First-principles data

DFT-LDA run on RuRhAl2 [P4/mmm] (remark: doubtful: it includes the strain energy of another functional's geometry) finished: ΔH_mix relative to RhAl (Pm-3m) and RuAl (Pm-3m) = -41.84 meV/atom